Simulation summary

DFT-PBE gives In substituting for V in rutile VO2 (P42/mnm) (1 in 8) an a-axis length of 4.615 Å, a unit-cell parameter c of 2.916 Å, an average distance from the impurity site to the 6 nearest atoms of 2.150 Å and a change in cell volume per atom of 3.711 %. DFT-PBE predicts that PrCeH6 (P4/mmm) has an a-axis length of 3.828 Å, a unit-cell parameter c of 5.403 Å, a density of 6.021 g/cm3, a mean nearest-neighbour distance of 2.337 Å and an average distance from Ce to its 8 nearest neighbors of 2.331 Å. DFT-PBE gives FeNi (P4mm) an a-axis length of 2.505 Å and a unit-cell parameter c of 14.42 Å. In the lab, Mo (Im-3m) shows a = 3.15 Å (bcc, 298 K) and a density of 10.24 g/cm³ (bcc, 293 K). DFT-PBE predicts that Mo (Im-3m) has an a-axis length of 3.161 Å, a density of 10.09 g/cm3, a mean nearest-neighbour distance of 2.738 Å and a minimum atomic pair distance r_min of 2.738 Å.